formula; space group; case; observed; functional; remark; result
TiCuAu₃ intermetallic; Cm; -; -; r2SCAN; the magnetic order is undecided; "maximum on-site magnetic moment 0.30 μB; J_s 0.00 T; absolute value of the spin polarization at E_F 0.00 %; energy of the lowest non-ferromagnetic order relative to the ferromagnetic state -2 meV per magnetic atom"
Bi₃IrO₇ (bismuth iridium oxide); Cmcm; -; -; Meep, on r²SCAN; -; "365 nm extinction ratio as a wire-grid polarizer 9.7 dB; transmittance of the wire-grid polariser at a wavelength of 365 nm 77 %"
SrLaTi₂O₅N; Pc; -; -; r2SCAN; -; calculated bandgap energy 1.92 eV
RaSc₂O₄ (radium scandium oxide); C2/c; -; -; r2SCAN; -; bulk modulus K 126 GPa
Cr2MnC3; P-62m; no spin; -; r2SCAN; -; mean atomic volume 8.0 A^3/atom
SiSeS; I2₁2₁2₁; -; SiSeS (phase not stated): density = 2.63 g/cm³ (orthorhombic, shock-synthesised); r2SCAN; -; "volumetric mass density 3.15 g/cm³; signed distance to the hull of all other phases (positive above) 26 meV per atom; cohesive energy (E_coh) 4.00 eV/atom"
Li₂PtAl₃O₆ (lithium platinum aluminum oxide); R3̄m; -; -; r2SCAN; -; mean atomic volume 8.8 A^3/atom
thallium bismuth telluride (TlBiTe₂); R3m; temperature: 300, bands: hse06, carriers: electrons, doping: 19; -; strained cells' levels (r²SCAN, without spin-orbit coupling); -; CBM deformation potential E_def 2.1 eV
Ag₂InGaTe₃Se; P1; -; -; HSE06; -; calculated minimum direct band gap 1.07 eV
Mn2HF3; Cmcm; -; -; r²SCAN+U; -; calculated bandgap energy 3.47 eV
HfTi2Nb4; R-3m; (02-27) surface; -; r2SCAN; -; electron work function 3.45 eV
calcium pyroniobate (Ca₂Nb₂O₇); Cc; -; -; r²SCANh; -; total magnetic moment per atom 0.00 Bohr magnetons per atom
Cu₂HgGeS₄; Pmn2₁; temperature: 300; -; Boltzmann equation in PET-MAD, on a structure that the potential relaxed and DFT didn't; -; "isotropic average of the lattice thermal conductivity κ_l at room temperature from MLP-based BTE calculations 1.50 W/m·K; highest principal lattice thermal conductivity at room temperature from the Peierls–Boltzmann equation with a machine-learned force field 1.67 W/m·K; min. principal κ_L (300 K, BTE, MLIP) 1.36 W/m·K; lattice thermal conductivity anisotropy ratio κ_max/κ_min at room temperature (BTE, machine-learned potential) 1.22; average lattice thermal conductivity without isotope scattering at room temperature from the Boltzmann transport equation with a machine-learned interatomic potential 1.51 W/m·K; mean relative phonon linewidth at room temperature (BTE, machine-learning potential) 3.39 %"
TlYTe₄ (thallium yttrium telluride); P4/mcc; -; -; G0W0 from r²SCAN, with spin-orbit coupling where it matters, at 300 K; -; n-type DOS effective mass m_d* at the G₀W₀ level 1.89 m_0
Sn4S5; I4/m; -; -; r²SCAN+rVV10; -; "polarization-dependent reflectance difference (633 nm) 10 points; average interband ε_2 from 800 to 2500 nm 11.2; average 700–1350 nm optical absorption per particle volume for a small spherical nanoparticle in water 11.8 μm² per μm³; average 400–700 nm optical absorption per particle volume for a small spherical nanoparticle in water 7.9 μm² per μm³"
strontium metatantalate (SrTa₂O₆); P3̄1m; -; -; r²SCANh, of the electrons alone, at long wavelengths; -; "optical anisotropy Δn 0.277; index of refraction (n) 1.903"
Cu₃TaTe₃Se; R3m; temperature: 300; -; r2SCAN; -; "LTC in the direction of easiest heat flow at room temperature from the phonon Boltzmann equation at the r2SCAN level 4.22 W/m·K; isotopically pure average lattice thermal conductivity at room temperature (r2SCAN, BTE) 4.25 W/m·K; relative weight of four-phonon processes in the scattering of heat-conducting phonons at room temperature (r2SCAN Boltzmann transport) 7.5 %; phonon MFP at 50% of cumulative κ_L at room temperature from the Boltzmann transport equation with r2SCAN 68.9 nm; BTE-calculated LTC along the a axis at room temperature using r2SCAN 4.20 W/m·K; lattice thermal cond. κ_latt ∥ b (T = 300 K, r2SCAN, Boltzmann eq.) 4.20 W/m·K"
Cu2NiV2O8; P21/c; temperature: 300; -; Boltzmann equation in r²SCAN; -; "mean relative phonon linewidth at room temperature (r2SCAN) 2.2 %; relative coherence contribution to the lattice thermal conductivity at room temperature (BTE, r2SCAN) 8.40 %"
MgSb₂Se₂S₂; C2/m; -; -; r²SCAN with the gap of HSE06, with independent particles; -; n_max at 1310 nm 2.97
Ag₃TaSe₄ (silver tantalum selenide); P4̄3m; temperature: 900, bands: hse06, carriers: electrons, doping: 19; -; AMSET without the carriers' screening of phonons (r²SCAN's bands fitted to HSE06's, with spin-orbit coupling); -; "μ_e (AMSET, 900 K) 5 cm2/V·s; AMSET electron mobility along the second-best axis at 900 K 5 cm2/V·s; POP share of the total electron scattering rate at 900 K (pure crystal) 64 %; electron POP scattering rate at 900 K (undoped crystal) 108.8 per ps; electron mobility at n = 10¹⁹ cm⁻³ and 900 K (AMSET) 3 cm2/V·s; electrical conductivity at an electron concentration of 10¹⁹ cm⁻³ and 900 K (AMSET) 6 S/cm"
ZnBe₄Te₅ (zinc beryllium telluride); R3m; temperature: 300; -; Boltzmann equation in the hybrid HSE06; -; "average lattice thermal conductivity at room temperature from the Boltzmann transport equation (HSE06) 26.83 W/m·K; lattice contribution to the thermal conductivity at room temperature, minimized over direction (Boltzmann equation, HSE06 hybrid functional) 15.43 W/m·K; highest-to-lowest directional ratio of lattice thermal conductivity κ_l at room temperature obtained by solving the BTE with HSE06 2.11; mean relative phonon linewidth at room temperature (BTE, HSE06) 0.41 %; HSE06 BTE fraction of phonon thermal conductivity arising from intermode tunneling at room temperature 0.39 %"
ZnGa₃ intermetallic; Cm; spin-orbit: if heavy; -; anisotropic Eliashberg theory in r²SCAN; -; T_c (anisotropic Eliashberg, r2SCAN, any SOC correction included) 1.0 K
Ca₃Au₄ intermetallic; R3̄; -; -; r2SCAN; -; bulk modulus K 58 GPa
IrGeAs; Pmn2₁; -; -; r²SCAN+rVV10; -; "volumetric mass density 11.13 g/cm³; signed distance to the hull of all other phases (positive above) 2 meV per atom; cohesive energy (E_coh) 5.32 eV/atom"
vanadium dioxyfluoride (VO₂F); C2/m; -; -; r²SCAN+U+rVV10; -; calculated minimum direct band gap 3.27 eV
Y₃AlO₆ (yttrium aluminum oxide); Cmc2₁; -; -; r2SCAN; -; mean atomic volume 13.0 A^3/atom
NdBiOS2; P4/nmm; -; -; HSE06+D3; 4f moments left out; total magnetic moment per atom 0.00 Bohr magnetons per atom
Hf₃S₄ (hafnium sulfide); Pnnm; -; -; r2SCAN; -; total magnetic moment per atom 0.00 Bohr magnetons per atom
Au₂SbAsTe₂; P2₁/c; temperature: 600, bands: hse06, carriers: electrons, doping: 19; -; perturbation theory (r²SCAN); -; optical dielectric constant (AMSET input) 33.1
Pb₇Mn₂Si₆O₂₁; R32; -; -; r2SCAN; -; ΔH_f -2.26 eV/atom
NaScTi₂O₆ (sodium scandium titanium oxide); R3; -; -; PBE0; -; total (electronic + ionic) dielectric constant 22.4
Mg11Cu2Sb8; P-1; (10-1) surface; -; r2SCAN; -; surface formation energy 0.47 J/m²